DFT results

bare W(110) versus amorphous Si₃N₄ with surface densities of 4.3 nm⁻² NH₂ and 4.3 nm⁻² NH, initial uptake of HfI4 after the inhibitor (dimethylamino)trimethylsilane (100 Pa; a layer with a one-molecule gap in each cell wherever it stays), gas-phase precursor at a pressure of 10 Pa | transition-state theory on rev-vdW-DF2//r²SCAN+rVV10 (no better than guessing on published processes) (remark: this method missed its lab check on sticking probabilities; first steps on ideal surfaces, not a film's selectivity; one patch of a glass that a learned potential made; the slab has a lower form; this approach missed its lab check on selectivity; uptake on Si3N4 may be too high; uptake on W(110) may be too high) | log10 of the uptake rate on W(110) over that on Si3N4 (150 °C) 0.0 | log10 of the uptake rate on W(110) over that on Si3N4 (250 °C) 0.0 | log10 of the uptake rate on W(110) over that on Si3N4 (350 °C) 0.0